| formula | symmetry | case | method | result | observed |
|---|---|---|---|---|---|
| ZrHf2TaNbN5 | Imm2 | - | PET-MAD-S 1.6 (machine-learned potential) | highest zone-centre vibration of the computed cell 538.4 cm⁻¹ | - |
| tellurium (Te) | P3₁21 | (0001) surface, 6.0 Å slab | HSEsol | calculated smallest direct gap 1.133 eV | bulk Te (P3121): band gap 0.33 eV (298 K) |